Compound  Symmetry  Theory  Optical anisotropy Δn  Refractive index
cesium bismuth bromide Cs$_{2}$BiBr$_{5}$  #62  r²SCAN, of the electrons alone  0.159  1.949
CuAuH$_{2}$Se$_{2}$  #13  r²SCAN, of the electrons alone  0.494  2.650
potassium silver phosphide KAg$_{2}$P  #129  r²SCAN, of the electrons alone, at long wavelengths  1.057  2.903
TlLu(SO4)2  C2/m  r²SCAN, of the electrons alone, at long wavelengths  0.033  1.643
Li$_{3}$BN$_{2}$  #15  r²SCAN, of the electrons alone  0.300  1.901
Zn2PoO3Cl2  P21/m  r²SCAN, of the electrons alone, at long wavelengths  0.157  2.027
antiperovskite Sr3SbN  Pm-3m  r²SCAN, of the electrons alone, at long wavelengths  0.000  2.861
HoO(IO$_{3}$)  #29  r²SCAN, of the electrons alone, at long wavelengths  0.122  2.083
KMgPO4  Pna21  r²SCAN, of the electrons alone, at long wavelengths  0.011  1.514
thallium lead bromide TlPbBr$_{3}$  #63  r²SCAN, of the electrons alone  0.115  2.225
wadeite-type K$_{2}$TiSi$_{3}$O$_{9}$  -  HSE06, of the electrons alone, at long wavelengths  0.067  1.685
ZnGa$_{2}$SiP$_{4}$  #121  r²SCAN, of the electrons alone, at long wavelengths  0.008  3.069
NaGeSbTe$_{3}$  #156  r²SCAN, of the electrons alone, at long wavelengths  1.807  4.540
potassium bismuth copper sulfide KBi$_{2}$CuS$_{4}$  #12  r²SCAN, of the electrons alone, at long wavelengths  0.729  2.897
CuSCN  #186  r²SCAN, of the electrons alone, at long wavelengths  0.580  2.161
Na2LiBN2  I4/mmm  HSE06, of the electrons alone, at long wavelengths  0.344  1.800